Computed values

- Zn4TeSe2S (I-4): HSE06+D3 calculated band gap 2.42 eV
- IrZrSi(101) surface (Pnma): the study of adsorption in HSE06+D4 (starting from r²SCAN's structures) adsorption energy of H by HSE06+D4 -1.12 eV
- Co13Nd3B2 (P6/mmm): DFT-r2SCAN elongation of the equilibrium shape 1.092, flatness of the equilibrium shape 1, mean surface energy of the equilibrium shape 1.88 J/m², formation energy of a 5 nm particle 0.111 eV per atom, sphericity of the equilibrium shape 0.97
- Hf3NaN4 (C2/m): DFT-r2SCAN shear modulus 164 GPa, Young's modulus 393 GPa
- Ga5Ni3Zr2 (Cmc21): DFT-r2SCAN formation energy -0.58 eV/atom
- Ta2SrNaO6 (Cmmm): DFT-r2SCAN formation energy -3.04 eV/atom
- Ni2TiZr(001) surface (Amm2), slab: large: the study of adsorption in BEEF-vdW (on RPBE's structures) spread of the adsorption energy of CO over BEEF-vdW's ensemble 0.22 eV
- Sc2Br3 (C2/m): DFT-HSE06 calculated least direct gap 1.27 eV, calculated band gap with spin-orbit coupling 1.10 eV
- CdAsI (Cmcm): rev-vdW-DF2 calculated band gap 0.00 eV
- Co3Zn2O8 (P63mc), neutral oxygen monovacancy (VO): r²SCAN+U change of the net moment by a vacancy 0.00 μB
- olivine-type calcium orthogermanate(100) surface, against: SiC: HSE06, as a correction to r²SCAN ionisation energy by HSE06 5.63 eV, electron affinity by HSE06 0.17 eV
- Sn8PoC8N8S7F8 (Cm): r²SCAN+rVV10 formation energy -0.61 eV/atom